First-principles data

amorphous InGaZnO₄ with a low mass density of 4.75 g cm⁻³, Ga atom (bonded to 4 O; 3.48 Å from the defect) at interstitial H (charge +1; as a hydroxyl; nearest metals Zn at 2.4 Å, Ga at 2.5 Å, Zn at 2.7 Å, Zn at 3.3 Å and Zn at 3.3 Å) by r2SCAN (remark: such values missed their lab check; a learned potential made the glass; includes a lasting rearrangement of the glass) => C_Q(⁷¹Ga) -22.9 MHz, electric-field-gradient (EFG) asymmetry η 0.68